Simulation summary

When Fe₆GaGe [P6̄m2] ((0001) biaxial strain, ε = -3%) is calculated with DFT (r2SCAN), the lattice constant a is 5.015 Å, the lattice parameter c is 4.289 Å, the ρ is 8.487 g/cm³, the average nearest-neighbour interatomic distance is 2.448 Å, the shortest Ge nearest-neighbour distance is 2.508 Å and the distance from Ge to its farthest first-shell neighbor is 2.613 Å.